{"formula": "amorphous SiO2 with 4.1×10¹⁴ OH/cm²", "case": "reaction WF6 → WF5* + F* (opening one of the surface's Si-O bonds), 1.45 nm² of surface per supercell", "xc": "rev-vdW-DF2//r²SCAN+rVV10", "remark": "r2SCAN+rVV10 missed its lab check on barriers; one patch of a glass that a learned potential made; the slab has a lower form", "barrier height measured from the adsorbed state [eV]": 0.98, "ETS − E(separated reactants) [eV]": 0.54}
{"formula": "otherwise H-covered Si0.5Ge0.5(001)-2×1, strained to the lattice of Si (−2.0%)", "case": "reaction Ge2H6(g) → GeH3* + GeH3* (dissociative adsorption) at the two atoms of one dimer (bare Ge and bare Ge), 2.36 nm² cell", "xc": "HSE06-D3(BJ)//r²SCAN+rVV10", "remark": "r2SCAN+rVV10 missed its lab check on barriers; one random arrangement of the alloy", "ΔE‡ (from the adsorbed state) [eV]": 1.01, "saddle-point energy relative to the separated reactants [eV]": 0.32, "overall activation energy, largest rise from any state to a later one [eV]": 1.01}
{"formula": "Si(100)-(2×1), with one H on each dimer atom", "case": "reaction Si-H* + Si(OEt)4 → Si-Si(OEt)3* + EtOH (ligand exchange on a hydrogen-ended surface), 1.18 nm² cell", "xc": "RPBE//r²SCAN+rVV10", "remark": "not checked against measurements; crowded by its periodic images; the saddle covers only part of the step", "ΔE‡ (from the adsorbed state) [eV]": 2.35, "saddle-point energy relative to the separated reactants [eV]": 2.73, "reverse barrier from the adsorbed products [eV]": 1.16, "overall barrier height, largest energy difference between any state and a later, higher one, counting desorption [eV]": 2.73}
{"formula": "amorphous HfO2 with 6.7×10¹⁴ OH/cm²", "case": "reaction [C2H5O]* + Hf(OtBu)4 → OtBu* + [C2H5O]Hf(OtBu)3 (Hf(OtBu)4 = tetrakis(tert-butoxo)hafnium) at a full inhibitor layer of ethanol (bound by EtOH + OH* → C2H5O* + H2O; 5.9 per nm²), 1.19 nm² of surface per supercell", "xc": "optB88-vdW//r²SCAN+rVV10", "remark": "not checked against measurements; crowded by its periodic images; from a constrained structure, not a true saddle; one patch of a glass that a learned potential made; the constraint may raise the top", "barrier height measured from the adsorbed state [eV]": 2.96}
{"formula": "clean (110) surface of InAs", "case": "reaction Mg (adatom) + In (top layer) → Mg (top layer) + In (adatom) (an adatom's exchange into the top layer), slab model with a 1.57 nm² lateral cell", "xc": "rev-vdW-DF2//r²SCAN+rVV10", "remark": "not checked against measurements", "activation energy [eV]": 0.88, "activation energy for the back reaction [eV]": 1.54}
{"formula": "amorphous Si3N4 with 4.3 NH2 and 4.3 NH per nm²", "case": "reaction NH2* + OctSH → C8H17S* + NH3 (OctSH = 1-octanethiol), 2.33 nm² cell", "xc": "HSE06-D3(BJ)//r²SCAN+rVV10", "remark": "r2SCAN+rVV10 missed its lab check on barriers; its edge-sharing tetrahedra may be unusually reactive; one patch of a glass that a learned potential made; the slab has a lower form", "barrier height measured from the adsorbed state [eV]": 1.09, "ETS − E(separated reactants) [eV]": -0.11}
{"formula": "amorphous TiO2 with 4.1 OH per nm²", "case": "reaction O-H* + Ru(cymene)(chd) → O-Ru(cymene)(chd·H)* (Ru(cymene)(chd) = (1,3-cyclohexadiene)(p-cymene)ruthenium), 1.46 nm² cell", "xc": "rev-vdW-DF2//r²SCAN+rVV10", "remark": "r2SCAN+rVV10 missed its lab check on barriers; a lower path may exist; one patch of a glass that a learned potential made", "barrier height measured from the adsorbed state [eV]": 0.45, "ETS − E(separated reactants) [eV]": -0.69}
{"formula": "clean (110) facet of Mo", "case": "reaction Hacac → C5H7O2* + H* (by C-H scission; Hacac = acetylacetone (enol)), 1.12 nm² of surface per supercell", "xc": "RPBE//r²SCAN+rVV10", "remark": "r2SCAN+rVV10 missed its lab check on barriers", "barrier height measured from the adsorbed state [eV]": 0.22, "ETS − E(separated reactants) [eV]": -0.39}
{"formula": "clean Si(001)-2×1, with its top layer of As", "case": "reaction Sb (adatom) + As (top layer) → Sb (top layer) + As (adatom) (an adatom's exchange into the top layer), 2.36 nm² cell", "xc": "rev-vdW-DF2//r²SCAN+rVV10", "remark": "not checked against measurements; a lower path may exist", "activation energy [eV]": 1.32, "activation energy for the back reaction [eV]": 0.21}
{"formula": "a-Al2O3 with 7.2 F/nm²", "case": "ligand transfer F* + TiCl4 → Cl* + TiFCl3, which hands Cl to a top Al atom (originally bonded to 2 O and 2 F), periodic surface cell, 1.11 nm² in area", "xc": "r²SCAN+rVV10", "remark": "this method missed its lab check on barriers; a higher saddle may lie on the way; a lower path may exist; much of the barrier may be the way back from a partly reacted state; one patch of a glass that a learned potential made; the surface is metastable, as it has a lower form", "barrier height measured from the adsorbed state [eV]": 0.79, "transition-state energy vs. reactants at infinite separation [eV]": -0.23, "reverse barrier from the adsorbed products [eV]": 0.75, "maximum energy climb along the path through desorption, from any state to a later one [eV]": 1.04}